First-principles data

| formula | space group | case | theory | remark | result |
|---|---|---|---|---|---|
| ThCN | #12 | - | r²SCAN | - | length of lattice vector a 7.023 angstrom; cell parameter along the b axis 3.959 angstrom; c-axis lattice parameter 7.323 angstrom |
| Re3N | #187 | (11-20) face, slab thickness = 7.0 Å | r²SCAN | - | density of states within about 0.2 eV of the Fermi energy 0.682 states/eV per atom |
| AlB2P2As | #44 | substitutional Sn impurity at the Al site, substitution level 1/5 | PBE+D3(BJ) | doubtful: it includes the strain energy of another functional's geometry | substitutional energy 2.22 eV |
| PbGe | P3m1 | Ag substituting for Pb (site 1 of 3), 1 in 12 | GGA-PBEsol | - | length of lattice vector a 3.891 angstrom; c-axis lattice parameter 11.76 angstrom; mean dopant-site bond length (CN = 13) 3.435 angstrom; lattice volume change on a per-atom basis -2.116 % |